DFT results

## GeSn2N4 (P21/m), (010) surface, 6.6 Å film
r2SCAN+D3(BJ) results
remark: doubtful: it includes the strain energy of another functional's geometry
surface energy: 1.89 J/m²

## TaWGeSi3 (Amm2), (010) surface, 9.2 Å film
PET-OMat-S (machine-learned potential) results
surface energy: 1.82 J/m²

## tetragonal tantalum tetratelluride (TaTe<sub>4</sub>) (P4/mcc), (110) face, slab thickness = 9.2 Å
PET-OMAD-S (machine-learned potential) results
surface energy: 0.19 J/m²

## TaRu2Al (P4/mmm), (110) surface, 6.5 Å film
PBE results
remark: doubtful: it includes the strain energy of another functional's geometry
surface energy: 2.40 J/m²

## orthorhombic ordered Hf<sub>0.5</sub>Ti<sub>0.5</sub>Si<sub>2</sub>(010) surface (Amm2), slab thickness = 7.2 Å
r2SCAN results
surface energy: 2.06 J/m²

## W3GeSi5 (C2), (001) surface, 13.3 Å film
PBEsol results
surface energy: 2.18 J/m²

## rhombohedral ordered In<sub>0.6</sub>Al<sub>0.4</sub>P<sub>0.6</sub>As<sub>0.4</sub>(11-20) surface (R3m), slab thickness = 6.2 Å
PBE results
surface energy: 0.62 J/m²

## tetragonal B<sub>4</sub>C<sub>4</sub>CaPb(100) surface (I422), slab thickness = 10.8 Å
MACE-MPA-0 (machine-learned potential) results
surface energy: 2.14 J/m²

## monoclinic ordered Sc<sub>0.6</sub>In<sub>0.4</sub>N(100) surface (C2/m), slab thickness = 4.6 Å
PBEsol results
surface energy: 2.41 J/m²

## cubic lanthanum monoxide (LaO) (Fm-3m), (110) face, slab thickness = 9.0 Å
PBE+D3 results
remark: doubtful: it includes the strain energy of another functional's geometry
surface energy: 1.66 J/m²

## rhombohedral ReW<sub>4</sub>(0001) surface (R-3m), slab thickness = 9.1 Å
LDA results
remark: doubtful: it includes the strain energy of another functional's geometry
surface energy: 3.96 J/m²

## L11 CuNi(11-20) surface (R-3m), slab thickness = 6.2 Å
MACE-MPA-0 (machine-learned potential) results
surface energy: 2.05 J/m²

## Cu (Fm-3m), (110) surface, 6.3 Å film
PBE results
surface energy: 1.90 J/m²
experimental value: Cu (Fm-3m): mean surface energy = 1.7 J/m² (approximate, solid-vapour)

## orthorhombic chromium monoboride (CrB) (Cmcm), (001) face, slab thickness = 5.8 Å
PBE results
remark: doubtful
surface energy: 3.94 J/m²

## wurtzite aluminium antimonide(11-20) surface, slab thickness = 8.8 Å
PBE results
surface energy: 0.48 J/m²

## anatase TiO2 (I41/amd), (100) surface, 7.6 Å film
MACE-MPA-0+D3(BJ) (machine-learned potential) results
surface energy: 0.82 J/m²
experimental value: TiO2 (anatase, I41/amd): mean surface energy = 0.74 J/m² (anhydrous surface)

## monoclinic ordered In<sub>0.5</sub>Ga<sub>0.5</sub>N(010) surface (Cm), slab thickness = 5.0 Å
PET-OMAD-S (machine-learned potential) results
surface energy: 1.56 J/m²

## rhombohedral silver tantalate (AgTaO<sub>3</sub>) (R-3c), (11-20) face, slab thickness = 5.5 Å
PBEsol results
surface energy: 0.77 J/m²

## thortveitite-type indium pyrosilicate(110) surface, slab thickness = 15.4 Å
PBE+D3(BJ) results
surface energy: 1.05 J/m²

## Li2PdO2 (Immm), (010) surface, 5.7 Å film
CHGNet 0.3.0 (machine-learned potential) results
surface energy: 0.42 J/m²

## NiO (Fm-3m), (001) surface, 6.1 Å film
PBE results
remark: doubtful: it includes the strain energy of another functional's geometry
surface energy: 0.33 J/m²

## trigonal CdMn<sub>3</sub>Te<sub>4</sub>(10-10) surface (P-3m1), slab thickness = 7.3 Å
r2SCAN results
remark: not the ground state; doubtful: it includes the strain energy of another functional's geometry
surface energy: 0.42 J/m²

## orthorhombic CoGeNiSi(010) surface (Pmc2<sub>1</sub>), slab thickness = 17.5 Å
MACE-MPA-0 (machine-learned potential) results
surface energy: 1.97 J/m²

## trigonal CHfW(11-20) surface (P3m1), slab thickness = 7.8 Å
SevenNet-l3i5 (machine-learned potential) results
surface energy: 2.92 J/m²